{"compound": "cubic BaH3Ni", "space_group": "Pm-3m, no. 221", "method": "r²SCAN", "magnetic moment [μB/atom]": 0.0}
{"compound": "hexagonal AlGeKO4", "space_group": "P63, no. 173", "method": "r²SCAN", "magnetic moment [μB/atom]": 0.0}
{"compound": "Mg3Zr2F14", "space_group": "C2/m", "method": "r²SCAN", "magnetic moment [μB/atom]": 0.0}
{"compound": "SrAgO2", "space_group": "P4/mmm", "method": "r²SCAN", "magnetic moment [μB/atom]": 0.0}
{"compound": "orthorhombic HgI4Tl2", "space_group": "Ama2, no. 40", "method": "r²SCAN+rVV10", "magnetic moment [μB/atom]": 0.0}
{"compound": "trigonal FeH2O2", "space_group": "P-3m1, no. 164", "method": "r²SCAN+rVV10", "magnetic moment [μB/atom]": 0.0}
{"compound": "orthorhombic BC3La", "space_group": "Pbam, no. 55", "method": "GGA-PBE", "magnetic moment [μB/atom]": 0.0}
{"compound": "Mn5FeIr3Pt", "space_group": "I41md", "method": "r²SCAN", "magnetic moment [μB/atom]": 0.0}
{"compound": "hexagonal InSiSr", "space_group": "P63/mmc, no. 194", "method": "r²SCAN", "magnetic moment [μB/atom]": 0.0}
{"compound": "C15 Ir2Lu", "method": "r²SCAN", "magnetic moment [μB/atom]": 0.0}
{"compound": "NaTlTe2", "space_group": "P63/mmc", "method": "r²SCAN+rVV10", "magnetic moment [μB/atom]": 0.0}
{"compound": "BaGe3", "space_group": "P63/mmc", "method": "r²SCAN", "magnetic moment [μB/atom]": 0.0}
{"compound": "tetragonal BrOTl", "space_group": "P4/nmm, no. 129", "method": "r²SCAN+rVV10", "magnetic moment [μB/atom]": 0.0}
{"compound": "Ta3Ni4Rh2Ga3", "space_group": "I4/mmm", "method": "r²SCAN", "magnetic moment [μB/atom]": 0.0}
{"compound": "maricite-type CoNaO4P", "method": "r²SCAN+U", "magnetic moment [μB/atom]": 0.0}
{"compound": "cubic Li3PSe4", "space_group": "P-43m, no. 215", "method": "HSEsol", "magnetic moment [μB/atom]": 0.0}
{"compound": "tetragonal F7K3Zn2", "space_group": "I4/mmm, no. 139", "method": "r²SCAN", "magnetic moment [μB/atom]": 0.0}
{"compound": "hexagonal Hf6OsSb2", "space_group": "P-62m, no. 189", "method": "r²SCAN", "magnetic moment [μB/atom]": 0.0}
{"compound": "tetragonal CuGe6La2Pd", "space_group": "P4mm, no. 99", "method": "GGA-PBEsol", "magnetic moment [μB/atom]": 0.0}
{"compound": "WMoNi2P4", "space_group": "P-6m2", "method": "r²SCAN", "magnetic moment [μB/atom]": 0.0}
{"compound": "Ca3Pt2Sn3", "space_group": "P-62m", "method": "r²SCAN", "magnetic moment [μB/atom]": 0.0}
{"compound": "orthorhombic AlCs2LiSb2", "space_group": "Ibam, no. 72", "method": "r²SCAN+rVV10", "magnetic moment [μB/atom]": 0.0}
{"compound": "hexagonal B2Ni3PRe3", "space_group": "P-62m, no. 189", "method": "r²SCAN", "magnetic moment [μB/atom]": 0.0}
{"compound": "rhombohedral Se3SnZr", "space_group": "R-3, no. 148", "method": "r²SCAN+rVV10", "magnetic moment [μB/atom]": 0.0}
{"compound": "SmRu2Si2", "space_group": "I4/mmm", "method": "r²SCAN", "remark": "4f moments left out", "magnetic moment [μB/atom]": 0.0}
{"compound": "orthorhombic AsMnO4", "space_group": "Cmmm, no. 65", "method": "r²SCAN+U", "magnetic moment [μB/atom]": 0.0}
{"compound": "hexagonal B3Os3Re4", "space_group": "P63mc, no. 186", "method": "r²SCAN", "magnetic moment [μB/atom]": 0.0}
{"compound": "cubic BaRhSi", "space_group": "P213, no. 198", "method": "r²SCAN+rVV10", "magnetic moment [μB/atom]": 0.0}
{"compound": "rhombohedral KN3", "space_group": "R-3m, no. 166", "method": "r²SCAN+rVV10", "magnetic moment [μB/atom]": 0.0}
{"compound": "hexagonal AlNbO4", "space_group": "P6422, no. 181", "method": "GGA-PBE", "magnetic moment [μB/atom]": 0.0}
{"compound": "tetragonal RhTa", "space_group": "P4/mmm, no. 123", "method": "GGA-PBE", "magnetic moment [μB/atom]": 0.0}
{"compound": "rhombohedral AgO3P", "space_group": "R3, no. 146", "method": "GGA-PBE", "magnetic moment [μB/atom]": 0.0}